Computed values

A Si atom (in C5H14OSbSiTe; bonded to 3 C and Te) of the adsorbed product of the step O-Sb(OEt)2* + Te(SiMe3)2 → O-Sb(OEt)(Te(SiMe3))* + SiMe3(OEt) (earlier: Sb(OEt)3 binds at O-H and loses OEt as EtOH) on low-cristobalite SiO2 (101) facet terminated by single silanols at 4.9/nm² (θ = 0.61 nm⁻²) was studied in r2SCAN ΔSCF on r2SCAN+rVV10 geometries (remark: not checked against measurements; the product may have lower forms), where its initial-state part of the Si 2p3/2 shift (relative to Si bonded to 3 C and Te in gaseous Te(SiMe3)2) equals 0.60 eV.